DFT results

1. HgZn₃S₃Se(112̄0) slab in R3m, No. 160, 9.8 Å thick: DFT (PBEsol) computed band gap E_g 1.5 eV
2. Li₄OsH₆ in R3̄c, No. 167, osmium-site rhenium, 1/4 substitution: r2SCAN meta-GGA total magnetization of the cell 1 Bohr magnetons
3. Hf₃RhCu₂, (110)-oriented film, parent-cubic {110} orientation, thickness of about 9 Å, with replacement of the outermost copper by nickel: HSE03 density of states within about 0.2 eV of the Fermi energy 0.603 states/eV per atom
4. SrMoO₄ (strontium molybdate) in P2₁/c, No. 14: HSE06 hybrid DFT cell length a 7.150 Å, lattice constant b 7.551 Å, c 8.785 Å, D_calc 4.335 g/cm^3, mean nearest-neighbour distance 1.885 Å, interaxial angle β in the conventional cell 126.9 degrees [observed: SrMoO4 (I41/a): density 4.662 g/cm³ (298 K)]
5. YGaI₄ in C2/m, No. 12, neutral yttrium-on-gallium antisite defect, 36-atom supercell, referenced to the pure elements: DFT-LDA (remark: doubtful: it includes the strain energy of another functional's geometry) ΔE_f -1.4 eV
6. Co₈P₈Te₅Se₃ in P1, No. 1: r2SCAN meta-GGA volume per atom 16 Å³ per atom
7. spinel CuInSnS₄ in Imma, No. 74, indium-site silicon, 1/4 substitution: r2SCAN meta-GGA cell length a 7.387 Å, lattice constant b 7.379 Å, c 10.44 Å, average distance from the dopant site to its 6 nearest neighbors 2.388 Å, ΔV_atom/V_atom -2.280 %
8. Hf5ScMn2Ru4 in I4/mmm: DFT (PBEsol) net magnetic moment μ 0.1 μ_B/atom
9. SrZrSbAsO₈ in Cm, No. 8: HSE06 hybrid DFT (remark: doubtful: the cell and its end members may not have kept one structure) mixing energy relative to SrZrAs₂O₈ and SrZrSb₂O₈ in the C2/m structure 37.27 meV per atom
10. blossite (copper pyrovanadate), (010)-oriented surface, 15.2 Å thick: HSE06 hybrid DFT (remark: not the ground state) net magnetic moment μ 0.2 μ_B/atom
11. In₃Te₄ in R3̄m, No. 166, indium-site germanium (site 1 of 2), 1/12 substitution: r²SCAN+D3(BJ) substitutional energy 0.9 eV
12. TiMnIrGe(110) slab in F4̄3m, No. 216, 8.4 Å thick: HSE06 hybrid DFT net magnetic moment μ 0.5 μ_B/atom
13. WTiMo₂Se₈ in Pmm2, No. 25, neutral missing molybdenum atom (site 2 of 2), supercell size: 24 atoms: r²SCAN+rVV10 mean outward displacement of first-shell atoms from the defect site 0.038 Å, max. displacement of host atoms 0.474 Å
14. WMo₃Se₂Te₆ in Cm, No. 8, neutral selenium-on-tellurium antisite defect (site 1 of 6), supercell size: 24 atoms: HSE06 hybrid DFT computed widest gap in the density of states around E_F 0.858 eV, computed electronic gap between occupied and empty levels 0.858 eV
15. Cs₂Rb₂OAt₂ in I4/mmm, No. 139: DFT (PBEsol) (remark: without LO-TO splitting) highest Γ-point phonon frequency 244 cm-1
16. RuPS in P21/c, (100) surface, 5.3 Å film: HSE06 hybrid DFT surface energy 1.4 J m-2